tetragonal Ga4PBiSb2 (I-4) | LDA | computed E_g: 0.00 eV
beta-silicon carbide | vdW-DF-C09 (remark: doubtful: it includes the strain energy of another functional's geometry) | energy difference ΔE with respect to the R3m phase: -0.92 meV atom⁻¹